Simulation summary

According to DFT (r2SCAN), a Ga atom (bonded to 4 O; 2.79 Å from the defect) at interstitial H (charge -1; as a hydroxyl; nearest metals Zn at 2.4 Å, Zn at 2.5 Å, Zn at 2.6 Å, In at 2.6 Å and Ga at 2.8 Å) in amorphous InGaZnO4 (remark: such values missed their lab check; a learned potential made the glass; it may ionize in a larger cell; metals trap two of the electrons, and in HSE06 such forms are almost never as stable as charge +1) has a ⁷¹Ga C_Q of 14.0 MHz and a η_Q of 0.74.
At the HSE06 on r²SCAN geometries level, a Ga atom (bonded to 6 O; to 5 O without the defect; 3.21 Å from the defect) at interstitial H (charge -1; as a hydroxyl; nearest metals Ga at 2.2 Å, Ga at 2.7 Å, Ga at 3.0 Å, Ga at 3.2 Å and Ga at 3.3 Å) in amorphous Ga2O3 (remark: such values missed their lab check; a learned potential made the glass; metals trap two of the electrons, and in HSE06 such forms are almost never as stable as charge +1; includes a lasting rearrangement of the glass) shows a ⁷¹Ga C_Q of -10.0 MHz.